| crystal | symmetry | case | method | remark | result |
|---|---|---|---|---|---|
| clean NiSi(010) slab (Miller indices referred to the Pnma cell with b shortest) | - | surface Ni atom (bonded to 4 Si, and to C of the adsorbate; level with the adsorbate-free surface's top heavy atom) beside reacted CF3COOH (split into OH (on Si) and C2F3O (on Ni and Si)), areal coverage of 0.89 per square nanometer | RPBE ΔSCF on r²SCAN+rVV10 geometries | its lab check passed, but had no case like this; the thin slab distorts; the surface is metastable, as it has a lower form; other products may be lower | Ni 2p3/2 binding energy shift relative to the substrate peak -0.68 eV |
| gas-phase reaction RhCp(CO)(PF3) → RhCp(CO) + PF3 | - | - | CCSD(T)//PBE0-D3(BJ) | not checked against measurements; a ground state's spin is unsure | BDE_298 240.4 kJ mol⁻¹ |
| gas-phase dissociative electron attachment e⁻ + GeMe3(CH2tBu) → GeMe3⁻ + CH2tBu | - | - | B2GP-PLYP-D3(BJ)//ωB97X-D3(BJ) | not checked against measurements | reaction threshold energy from thermochemistry at 0 K 2.14 eV |
| bare W(110) versus amorphous Si3N4 with 4.3 NH2 and 4.3 NH per nm² | - | initial uptake of tetrakis(dimethylamido)hafnium after the inhibitor 1,3-dimethylimidazol-2-ylidene (100 Pa; a layer with a one-molecule gap in each cell wherever it stays), precursor at 10 Pa | transition-state theory on optB88-vdW//r²SCAN+rVV10 (no better than guessing on published processes) | r2SCAN+rVV10 missed its lab check on sticking probabilities; first steps on ideal surfaces, not a film's selectivity; one patch of a glass that a learned potential made; the slab has a lower form; this approach missed its lab check on selectivity; uptake on W(110) is rough | log10[uptake rate on W(110) / uptake rate on Si3N4] at 150 °C -4.6; log10[uptake rate on W(110) / uptake rate on Si3N4] at 250 °C -4.1; log10[uptake rate on W(110) / uptake rate on Si3N4] at 350 °C -3.5 |
| a-InGaZnO (In:Ga:Zn = 2:1:1) | - | O atom (bonded to 1 In, 1 Ga and 1 Zn; 3.43 Å from the defect) at interstitial H (charge -1; as H on metal; nearest metals In at 1.7 Å, In at 2.1 Å, Zn at 2.5 Å, In at 3.2 Å and In at 3.4 Å) | HSE06 on r²SCAN geometries | such values missed their lab check; a learned potential made the glass; usually not the lowest form at this charge; includes a lasting rearrangement of the glass; the sign means little, as η is near 1 | ¹⁷O quadrupolar coupling constant C_Q 4.25 MHz |
| CH3Cl_ads on nickel (111) | - | - | detailed balance with unit sticking on optB88-vdW//rev-vdW-DF2 | the same calculation in rev-vdW-DF2 missed its lab check on binding energies | log10 of the desorption rate constant in s⁻¹ at 200 °C 9.9; log10 of the desorption rate constant in s⁻¹ at 300 °C 10.7; log10 of the desorption rate constant in s⁻¹ at 400 °C 11.2 |
| baddeleyite-type TiO2 with 4 Zr for Ti in 8 formula units | - | single SQS, zero stress, space group P1 | HSE06 on r²SCAN+rVV10 geometries | not checked against measurements; functionals give different forms of the baddeleyite-type cell; the baddeleyite-type cell's phonons weren't tested | calculated band gap 4.59 eV |
| (110)-oriented germanium in which every top surface atom carries one H atom | - | etch step (*Ge)(*GeH)2GeH + HF(g) → (*Ge)(*GeH)2GeF + H2(g) (HF replacing H), 1.36 nm² supercell | HSE06-D3(BJ)//r²SCAN+rVV10 | its k-points omit Γ, so the gap may be too wide | lowest unoccupied eigenvalue of the reacted slab, referenced to the vacuum level, with no gas-phase products present -2.88 eV |
| H2O2* → 2 OH* step on Rh(111) bearing an adlayer of 6.0 CH3C/nm² | - | 1.01 nm² surface supercell | harmonic transition-state theory on rev-vdW-DF2 | this method missed its lab check on clean surfaces' barriers; any barrier to entering the layer is left out | log10 of the unblocked reaction probability per gas-surface encounter at 300 °C (no blocking by the layer) 0.0 |
| Al1 N1 | - | vacancy-assisted diffusion of substitutional Mg on Al sites, path: the lowest for long-range travel within one plane, charge -4 | DFT-HSE06 | the pair may not be bound; not checked against measurements | diffusion barrier 2.38 eV |
| pristine Mo(110) | - | TaCl5 adsorbed on a full inhibitor layer of butanethiol (bound by BuSH → C4H9S* + ½ H2; 5.9 per nm²), surface cell area 1.54 nm², p = 10 Pa | transition-state theory on r²SCAN+rVV10 | not checked against measurements; with estimated vibrations | log10 of the equilibrium fractional coverage of the molecular (non-dissociated) precursor state at 400 °C, ignoring its reactions -7.8 |
| amorphous In-Zn oxide (In:Zn = 1:3) | - | Zn atom (bonded to 4 O; 3.40 Å from the defect) (the lower in coupling of 2 such) at an O vacancy (charge 0; the missing O was bonded to 1 In and 3 Zn; nearest metals Zn at 1.6 Å, Zn at 1.8 Å, In at 1.9 Å, Zn at 3.1 Å and Zn at 3.2 Å) | HSE06 on r²SCAN geometries | such values missed their lab check; a learned potential made the glass; it may ionize in a larger cell | ⁶⁷Zn C_Q 16.9 MHz |
| pristine Cu(111) | - | reaction [C5H7O2]* + Hf(NMe2)4 → NMe2* + [C5H7O2]Hf(NMe2)3* (Hf(NMe2)4 = tetrakis(dimethylamido)hafnium) at a full inhibitor layer of acetylacetone (enol) (bound by Hacac → C5H7O2* + ½ H2; 2.7 per nm²), less one molecule per cell,, 1.48 nm² surface unit cell | optB88-vdW//r²SCAN+rVV10 | not checked against measurements; from a constrained structure, not a true saddle | saddle-point energy relative to the isolated reactants -1.43 eV; activation barrier from the adsorbed state -0.22 eV |
| Si | - | substitutional Pt impurity complexed with a substitutional Sn impurity, μ_tot(q = +1) = 1 μB, μ_tot(q = 0) = 0 μB | HISS + one-dimensional multiphonon theory with HSE06 coupling | the spin is unsure; from an extrapolated curve; such values missed their lab check badly, and real capture can be far faster | hole-capture cross section of the 0 charge state at room temperature, direct multiphonon process 1.4e-16 cm² |
| aqueous conversion of [Ga(C3H2O4)2(H2O)2]⁻ (octahedral, singlet, ligand bound by 4 carboxyl O) to [Ga(C3H2O4)2(H2O)]⁻ (trigonal bipyramidal, singlet, ligand bound by 4 carboxyl O) | - | balanced by liquid water; ligand, in any protonation state: malonate | PBE0-D3(BJ)/SMD//B3LYP-D4 with no outer waters | not checked against measurements | change in standard Gibbs free energy at 25 °C 9.6 kJ mol⁻¹ |
| 6-atom copper cluster supported on clean CoSi2(111) with Si-Co-Si trilayer termination | - | most stable cluster geometry obtained, surface reaction not included | RPBE | the same calculation in r2SCAN+rVV10 missed its lab check | energy per atom to break the cluster up completely into isolated adatoms on the surface -0.52 eV; energy per atom relative to the bulk metal -0.09 eV; Eb = (E_slab + n E_atom − E_cluster/slab)/n 3.12 eV; E_3 + E_3 − EN (adsorbed clusters, N the total number of atoms) -0.48 eV |
| B2 C1 I5 La4 | No. 12 | relaxed using the r2SCAN functional, b the shortest axis and a the longest | PBEsol + Boltzmann transport with a constant relaxation time | the same calculation in r2SCAN missed its lab check on Hall coefficients for a constant mean free path; without dispersion, so weakly bound layers or chains may lie too far apart; a component's sign depends on the scattering that is assumed; so anisotropic that a polycrystal's value can lie far from the mean; numerically unsure, as it hardly conducts in one direction | directional mean of the ordinary Hall coefficient for ωcτ ≪ 1 at 295 K (RH < 0 for electrons) -309 ×10⁻¹⁰ m³/C |
| fluorinated bixbyite In2O3(111) with 3.4 F/nm² | - | reaction In(NH3)* + 3 F* → In vacancy + InF3(NH3)(g) at a top In atom (originally bonded to 3 O and 3 F), surface unit cell of 1.78 nm² | rev-vdW-DF2//r²SCAN+rVV10 | not checked against measurements; a state may be metastable | energy cost of releasing the etch product from the surface into the gas phase 4.85 eV |
| alpha-Al2O3 | - | Al-site Ge, charge -2, spin 1/2, about C3 symmetry, nucleus: Ge with 3 O at 2.05 Å, part of the defect and with the most spin | DFT-HSE06 | this charge is never the stable one | e²qQ/h of ⁷³Ge 155 MHz; nuclear quadrupole coupling asymmetry η 0.00; N↑ − N↓ in the atom's Voronoi cell 0.553 electrons; s-projected spin magnetization within the atom's PAW sphere 0.005 electrons; p-projected spin magnetization within the atom's PAW sphere 0.391 electrons; integrated d spin density inside the atomic PAW sphere 0.004 electrons |
| hydroxylated wurtzite ZnO(0001) with a bridging OH density of 5.6 × 10¹⁴ cm⁻² | - | surface Zn atom (bonded to 3 O; 1.5 Å below the adsorbate-free surface's top heavy atom) beside reacted AlMe2Cl (split into C2H6Al (on O) and Cl (on Zn)), areal coverage of 0.92 per square nanometer | PBEsol ΔSCF on r²SCAN+rVV10 geometries | its lab check passed, but had no case like this; the slab has an unscreened polarization field; the slab's own field lowers the top's lines by roughly 0.2 eV against the substrate's; other products may be lower | Zn 2p3/2 binding energy shift relative to the substrate peak 0.67 eV |
| the gas-phase dissociation Ru(allyl)I⁺ → RuI⁺ + allyl | - | - | ωB97M-V//ωB97X-D3(BJ) | not checked against measurements; a ground state's spin is unsure | dissociation energy at 0 K 3.10 eV |
| bare monoclinic HfO2(-111) | - | surface Hf atom (bonded to 6 O, and to C of the adsorbate; 1.4 Å below the adsorbate-free surface's top heavy atom) beside intact adsorbed Ru(EtCp)2, coverage 0.76 per nm² | r²SCAN+rVV10 | - | min. Hf-O bond distance 2.07 angstrom; longest Hf–O bond length 2.15 angstrom; surface–adsorbate Hf–C bond length 2.91 angstrom |
| the Σ99 (7 7 10)[1-10] symmetric tilt grain boundary in bcc W | - | - | RPBE | not checked against measurements | work of separation 4.53 J/m² |
| clean (100) facet of TiN | - | ordered monolayer of the alkyne C6H10 (R-C≡CH → RCC* + ½ H2, R = butyl), grafting density 3.74 molecules/nm², 1 per simulation cell | rev-vdW-DF2 | this kind of calculation missed its lab check | d_SAM (top uncoated-surface atom to top adsorbate atom, excl. H) 5.0 angstrom |
| CpH adsorbed on Ir(111) | - | - | detailed balance with unit sticking on RPBE//rev-vdW-DF2 | the same calculation in rev-vdW-DF2 missed its lab check on binding energies | log10 of the desorption rate constant in s⁻¹ at 200 °C 8.7; log10 of the desorption rate constant in s⁻¹ at 300 °C 10.4; log10 of the desorption rate constant in s⁻¹ at 400 °C 11.6 |
| surface step Ta(CH3)3Cl2* + SiH3* → Ta(CH3)3Cl* + SiH3Cl* on the silicon-terminated (10-12) face of TaSi2 | - | - | harmonic transition-state theory on rev-vdW-DF2 | this method missed its lab check on barriers; further bonds break past the saddle | log10 k_fwd (s⁻¹ per site, unit coverages) at 200 °C -1.1; log10 k_fwd (s⁻¹ per site, unit coverages) at 300 °C 1.5; log10 k_fwd (s⁻¹ per site, unit coverages) at 400 °C 3.3; log10 kb (s⁻¹ per site, unit coverages) at 300 °C 2.2 |
| CuAu-ordered Ga0.5Al0.5As | - | Al-site Er, ordered alloy, chemical potentials referenced to the elemental phases | r²SCAN with HSE06 band edges | the guest's 4f shell is frozen; not checked against measurements | E_form (EF at midgap) -0.15 eV; preferred defect charge q with the electron chemical potential at mid-gap 0.00 e |
| InGaZnO4 with an amorphous structure | - | O atom (bonded to 2 In and 1 Ga; 2.55 Å from the defect) at an O vacancy holding one H (charge -1; as H on metal; the missing O was bonded to 3 In and 1 Zn; nearest metals Zn at 1.7 Å, In at 2.0 Å, In at 2.3 Å, In at 2.3 Å and Zn at 3.0 Å) | DFT-r2SCAN | not checked against measurements; a learned potential made the glass; it may ionize in a larger cell; metals trap two of the electrons, and in HSE06 such forms are almost never as stable as charge +1; without the cell's charged background, about 0.2 eV higher per unit of positive charge; with the core hole its sign may differ | O 1s XPS binding energy shift (initial-state approximation) referenced to the mean of all O sites in the defect-free film -0.27 eV; ΔEB(O 1s, initial state) with respect to the same site in the defect-free cell -0.17 eV |
| the aqueous cleavage of the Ge-Si bond of GeH2(SiH3)-SiH3 (a cluster model of SiGe) by water (helped by H3PO4) | - | 3 further explicit waters, etchant at 1 mol/L, direct path with no adduct | LC-ωPBE-D3(BJ)/SMD//B3LYP-D4 | this method missed its lab check; the change with temperature is unreliable; ωB97M-V's barriers for Ge and SiGe are far above those from measured etch rates | per-bond log10 TST rate (rate in s⁻¹) for 1 M etchant at T = 80 °C -19.8; per-bond log10 TST rate (rate in s⁻¹) for 1 M etchant at T = 160 °C -15.5 |
| wurtzite-type AlN doped with calcium on 2.08% of the cation sites and oxygen on 2.08% of the anion sites | - | 0 GPa, Al47CaN47O quasirandom supercell, single configuration | r²SCAN+rVV10 | this method missed its lab check | electronic dielectric constant in the basal plane 4.20; high-frequency dielectric constant parallel to the c axis 4.38 |
| ferroelectric orthorhombic (Pca2_1) Hf0.5Zr0.5O2(001) sandwiched between short-circuited Si-terminated MoSi2(001) electrodes | - | 8 cation planes thick, ordered alloy, tetragonal MoSi2 strained to fit the film, abrupt single-domain model, polarization counted from cubic fluorite, polarized from bottom to top, with one O vacancy in the outermost layer at the top interface, one per 53 Å², neutral cell | r²SCAN+rVV10 | not checked against measurements | distance between the vacant site and its nearest Zr neighbour in the relaxed structure 1.90 angstrom; distance between the vacant site and its nearest Si neighbour in the relaxed structure 2.77 angstrom; distance between the vacant site and its nearest O neighbour in the relaxed structure 1.98 angstrom; distance between the vacant site and its nearest Hf neighbour in the relaxed structure 2.27 angstrom |
| gaseous GeMe2I | - | name: iododimethylgermanium | ωB97X-D3(BJ) | - | Hirshfeld atomic charge of Ge 0.28 e; Hirshfeld partial charge on each Me ligand -0.06 e; Hirshfeld atomic charge of I -0.14 e; Hirshfeld spin on Ge 0.66; Hirshfeld spin on each CH₃ ligand 0.1; Hirshfeld spin on I 0.13 |